[rev-vdW-DF2] In in place of one Ni atom 3.4 Å below the ferromagnetic Ni(100) surface: height h of In above the top atoms of the bare surface = -3.39 Å, off-center displacement of In = 0.06 Å, shortest In–Ni distance = 2.53 Å, Bader charge on In = 0.49 e, shift in the total slab moment = -2.2 Bohr magnetons, largest atomic displacement in the host lattice = 0.16 Å